First-principles data

hybrid DFT (HSE06) predicts that V_O with H and F added, near the amorphous Al₂O₃/amorphous SiO₂ interface (1.2 Å into the amorphous Al2O3 from interface 1) (remark: one site in one model; shallow levels aren't counted; includes a wider rearrangement of the stack) has an energetically favored charge state with the Fermi level at the top of the valence band of amorphous Al₂O₃ of 2 e and a most stable charge state when E_F lies at the CBM of a-Al₂O₃ of 0.00 e.